Crystal & Symmetry & Functional & Result \\
\hline
AlPdZr & P$\bar{6}$2m, No. 189 & r²SCAN & mean atoms-in-molecules (AIM) charge on Zr 1.61 e; mean atoms-in-molecules (AIM) charge on Pd -2.62 e; mean atoms-in-molecules (AIM) charge on Al 1.01 e \\
Ca$_3$SrF$_8$ & Pm$\bar{3}$m, No. 221 & r²SCAN & mean atoms-in-molecules (AIM) charge on Sr 1.71 e; mean atoms-in-molecules (AIM) charge on Ca 1.70 e; mean atoms-in-molecules (AIM) charge on F -0.85 e \\
SnGa$_4$Se$_7$ & Pmn2$_1$, No. 31 & r2SCAN+rVV10 & mean atoms-in-molecules (AIM) charge on Ga 1.07 e; mean atoms-in-molecules (AIM) charge on Sn 0.95 e; mean atoms-in-molecules (AIM) charge on Se -0.75 e \\
ZnYRbCl$_6$ & P$\bar{3}$1c, No. 163 & r2SCAN+rVV10 & mean atoms-in-molecules (AIM) charge on Rb 0.89 e; mean atoms-in-molecules (AIM) charge on Y 2.19 e; mean atoms-in-molecules (AIM) charge on Zn 1.24 e; mean atoms-in-molecules (AIM) charge on Cl -0.72 e \\
YFePdGe2 & I-4m2 & r²SCAN & mean atoms-in-molecules (AIM) charge on Y 1.74 e; mean atoms-in-molecules (AIM) charge on Fe 0.29 e; mean atoms-in-molecules (AIM) charge on Pd -0.79 e; mean atoms-in-molecules (AIM) charge on Ge -0.61 e \\
Ca2HfS4 & Cmmm & r²SCAN & mean atoms-in-molecules (AIM) charge on Ca 1.53 e; mean atoms-in-molecules (AIM) charge on Hf 2.29 e; mean atoms-in-molecules (AIM) charge on S -1.33 e \\
CsKSiSe3 & C2/m & r2SCAN+rVV10 & mean atoms-in-molecules (AIM) charge on Cs 0.80 e; mean atoms-in-molecules (AIM) charge on K 0.83 e; mean atoms-in-molecules (AIM) charge on Si 2.22 e; mean atoms-in-molecules (AIM) charge on Se -1.28 e \\
Y$_4$PBr$_6$ & Pbam, No. 55 & r2SCAN+rVV10 & mean atoms-in-molecules (AIM) charge on Y 1.77 e; mean atoms-in-molecules (AIM) charge on P -2.39 e; mean atoms-in-molecules (AIM) charge on Br -0.78 e \\
Al$_2$EuGe & Pnma, No. 62 & r²SCAN & mean atoms-in-molecules (AIM) charge on Eu 1.24 e; mean atoms-in-molecules (AIM) charge on Al 0.50 e; mean atoms-in-molecules (AIM) charge on Ge -2.24 e \\
AuCu$_4$Ni & C2/m, No. 12 & r²SCAN & mean atoms-in-molecules (AIM) charge on Ni 0.02 e; mean atoms-in-molecules (AIM) charge on Cu 0.14 e; mean atoms-in-molecules (AIM) charge on Au -0.57 e \\
AlZnCu$_6$Sr$_2$ & C2/m, No. 12 & r²SCAN & mean atoms-in-molecules (AIM) charge on Sr 1.38 e; mean atoms-in-molecules (AIM) charge on Cu -0.60 e; mean atoms-in-molecules (AIM) charge on Zn -0.18 e; mean atoms-in-molecules (AIM) charge on Al 1.03 e \\
HgMgP$_2$O$_7$ & P$\bar{1}$, No. 2 & r²SCAN & mean atoms-in-molecules (AIM) charge on Mg 1.79 e; mean atoms-in-molecules (AIM) charge on Hg 1.24 e; mean atoms-in-molecules (AIM) charge on P 3.89 e; mean atoms-in-molecules (AIM) charge on O -1.54 e \\
CdS & Pm$\bar{3}$n, No. 223 & r2SCAN+rVV10 & mean atoms-in-molecules (AIM) charge on Cd 0.95 e; mean atoms-in-molecules (AIM) charge on S -0.95 e \\
Y6SbP2Se3 & C2/m & r²SCAN & mean atoms-in-molecules (AIM) charge on Y 1.76 e; mean atoms-in-molecules (AIM) charge on Sb -1.79 e; mean atoms-in-molecules (AIM) charge on P -2.10 e; mean atoms-in-molecules (AIM) charge on Se -1.53 e \\
Eu$_3$B$_2$S$_6$ & C2/c, No. 15 & r²SCAN & mean atoms-in-molecules (AIM) charge on Eu 1.52 e; mean atoms-in-molecules (AIM) charge on B 1.71 e; mean atoms-in-molecules (AIM) charge on S -1.33 e \\
Ir$_2$RhMg$_3$YGd$_2$ & Amm2, No. 38 & r²SCAN & mean atoms-in-molecules (AIM) charge on Gd 1.42 e; mean atoms-in-molecules (AIM) charge on Y 1.62 e; mean atoms-in-molecules (AIM) charge on Mg 1.44 e; mean atoms-in-molecules (AIM) charge on Rh -3.28 e; mean atoms-in-molecules (AIM) charge on Ir -2.75 e \\
Rb$_{2}$KAs$_{2}$Cl$_{9}$ & #150 & r2SCAN+rVV10 & mean atoms-in-molecules (AIM) charge on Rb 0.88 e; mean atoms-in-molecules (AIM) charge on K 0.90 e; mean atoms-in-molecules (AIM) charge on As 1.36 e; mean atoms-in-molecules (AIM) charge on Cl -0.60 e \\
ZnRu$_2$Ta & P4/mmm, No. 123 & r²SCAN & mean atoms-in-molecules (AIM) charge on Ta 1.35 e; mean atoms-in-molecules (AIM) charge on Ru -0.81 e; mean atoms-in-molecules (AIM) charge on Zn 0.27 e \\
TlNb3VCl11 & Pnma & r2SCAN+U & mean atoms-in-molecules (AIM) charge on Tl 0.81 e; mean atoms-in-molecules (AIM) charge on Nb 1.62 e; mean atoms-in-molecules (AIM) charge on V 1.44 e; mean atoms-in-molecules (AIM) charge on Cl -0.65 e \\
ZrAsH & P-6m2 & r²SCAN & mean atoms-in-molecules (AIM) charge on Zr 1.82 e; mean atoms-in-molecules (AIM) charge on As -1.27 e; mean atoms-in-molecules (AIM) charge on H -0.55 e \\
In$_3$ZnCa$_2$ & Pmm2, No. 25 & r²SCAN & mean atoms-in-molecules (AIM) charge on Ca 1.35 e; mean atoms-in-molecules (AIM) charge on Zn -0.50 e; mean atoms-in-molecules (AIM) charge on In -0.73 e \\
Ag6InGa5 & C2/m & r²SCAN & mean atoms-in-molecules (AIM) charge on Ag -0.16 e; mean atoms-in-molecules (AIM) charge on In 0.31 e; mean atoms-in-molecules (AIM) charge on Ga 0.13 e \\
C$_{12}$H$_{12}$O$_3$ & P$\bar{1}$, No. 2 & r2SCAN+rVV10 & mean atoms-in-molecules (AIM) charge on C 0.19 e; mean atoms-in-molecules (AIM) charge on H 0.10 e; mean atoms-in-molecules (AIM) charge on O -1.18 e \\
SnIn$_2$Sr$_2$ & C2/m, No. 12 & r²SCAN & mean atoms-in-molecules (AIM) charge on Sr 1.35 e; mean atoms-in-molecules (AIM) charge on In -0.80 e; mean atoms-in-molecules (AIM) charge on Sn -1.10 e \\